Calculated properties

Calculations on C4Hf2Mo3N4Ta2Zr (C2/m) with DFT-r2SCAN (remark: doubtful: the cell and its end members may not have kept one structure) yield a mixing energy relative to Zr2HfTaC2N2 and Mo2HfTaC2N2 in the C2/m structure of -6.583 meV atom⁻¹.